First-principles data

Crystal	Space group	Method	Result	experimental value
BeGa2O4	Pnma	r²SCAN	density ρ 5.59 g/cm3; signed distance to the hull of all other phases (positive above) 7 meV per atom; cohesion energy 5.31 eV per atom	-
tetragonal MgTaNb$_{2}$O$_{3}$	P4/mmm, no. 123	r²SCAN	density ρ 8.79 g/cm3; signed distance to the hull of all other phases (positive above) 513 meV per atom; cohesion energy 6.06 eV per atom; total density of states (TDOS) at E$_{F}$ 0.43 per eV per atom	-
tetragonal YPd$_{2}$Au	P4/mmm, no. 123	r2SCAN+rVV10	density ρ 11.80 g/cm3; signed distance to the hull of all other phases (positive above) 9 meV per atom; cohesion energy 5.13 eV per atom; total density of states (TDOS) at E$_{F}$ 0.17 per eV per atom	-
cubic Hf$_{6}$Co$_{23}$	Fm-3m, no. 225	r²SCAN	density ρ 10.88 g/cm3; signed distance to the hull of all other phases (positive above) -24 meV per atom; cohesion energy 5.27 eV per atom; total density of states (TDOS) at E$_{F}$ 0.68 per eV per atom	-
triclinic CuPtF$_{6}$	P-1, no. 2	r2SCAN+U	density ρ 6.40 g/cm3; signed distance to the hull of all other phases (positive above) -64 meV per atom	-
Cs2CuNbTe4	Pbcm	r²SCAN	density ρ 4.83 g/cm3; cohesion energy 3.40 eV per atom	-
orthorhombic RaCr$_{2}$VO$_{6}$	Cmc2$_{1}$, no. 36	r2SCAN+U	density ρ 5.47 g/cm3; signed distance to the hull of all other phases (positive above) 74 meV per atom	-
BaMg(TeO3)2	Pnma	r²SCAN	density ρ 5.49 g/cm3; cohesion energy 4.54 eV per atom	-
SF4	Fdd2	r2SCAN+rVV10	density ρ 2.48 g/cm3; signed distance to the hull of all other phases (positive above) 57 meV per atom; cohesion energy 3.05 eV per atom	-
Hf2Zr2CN3	R-3m	r²SCAN	density ρ 10.21 g/cm3; signed distance to the hull of all other phases (positive above) 16 meV per atom; cohesion energy 7.51 eV per atom; total density of states (TDOS) at E$_{F}$ 0.27 per eV per atom	-
hexagonal Ba$_{6}$Lu$_{2}$Ti$_{4}$O$_{17}$	P6$_{3}$/mmc, no. 194	r2SCAN+U	density ρ 6.10 g/cm3; signed distance to the hull of all other phases (positive above) -18 meV per atom	-
orthorhombic lead aluminate (PbAl$_{2}$O$_{4}$)	Ama2, no. 40	r²SCAN	density ρ 5.42 g/cm3; signed distance to the hull of all other phases (positive above) 6 meV per atom; cohesion energy 5.77 eV per atom	PbAl2O4 (P21): density = 5.64 g/cm³
hexagonal Na$_{3}$Be$_{3}$GeAs$_{2}$	P-62m, no. 189	r²SCAN	density ρ 3.09 g/cm3; signed distance to the hull of all other phases (positive above) 117 meV per atom; cohesion energy 2.98 eV per atom; total density of states (TDOS) at E$_{F}$ 0.23 per eV per atom	-
AgPb2Zn2GaW2O12	Pm	r2SCAN+U	density ρ 7.09 g/cm3; signed distance to the hull of all other phases (positive above) 145 meV per atom	-
tetragonal ordered CuTe$_{0.25}$S$_{0.75}$	I-42m, no. 121	r2SCAN+rVV10	density ρ 5.32 g/cm3; signed distance to the hull of all other phases (positive above) 20 meV per atom; cohesion energy 3.75 eV per atom; total density of states (TDOS) at E$_{F}$ 0.68 per eV per atom	-
cubic K$_{7}$PuB$_{48}$	Pm-3m, no. 221	r²SCAN	density ρ 2.92 g/cm3; signed distance to the hull of all other phases (positive above) -5 meV per atom; cohesion energy 5.62 eV per atom; total density of states (TDOS) at E$_{F}$ 0.26 per eV per atom	-